{"compound": "Fe2Pt3Ni2", "space_group": "Cm", "system": "-3% (010) biaxial strain, out-of-plane dimension fixed", "method": "PBEsol+DMFT", "largest lasting moment of a d shell in the paramagnet [μB]": 2.428, "largest instantaneous moment of a d shell [μB]": 2.701}
{"compound": "scheelite lutetium orthovanadate", "system": "-3.6% (110) biaxial strain, out-of-plane dimension fixed", "method": "r2SCAN", "mean distance to the nearest neighbour [Å]": 1.800, "shortest distance from V to its first shell of neighbours [Å]": 1.706, "longest distance from V to its first shell of neighbours [Å]": 1.726}